First-principles data

compound & system & method & remark & Hf 4f7/2 CLS relative to the substrate component [eV] \\
\hline
fluorinated monoclinic HfO2(001), with 7.6 bridging F per nm² & surface Hf atom (bonded to 4 O and 2 F, and to Cl of the adsorbate; 1.0 Å below the adsorbate-free surface's top heavy atom; Hf-O 2.02 to 2.24 Å, Hf-F 2.08 to 2.11 Å, Hf-adsorbate Cl 2.75 Å) beside intact adsorbed AlCl3, coverage 0.95 per nm² & HSE06 ΔSCF on r2SCAN+rVV10 geometries & its lab check passed, but had no case like this; one of several forms of this termination; the surface is metastable, as it has a lower form; less sure for a transition metal in a compound & 0.68 \\